First-principles data

Hf$_2$InC (space group R3m, #160), (11-20) surface plane, 8.2 Å thick film | HSE06 | calculated band gap 0.00 eV [experiment: bulk Hf2InC (211 MAX phase, P63/mmc): band gap 0 eV (a metal, no gap)]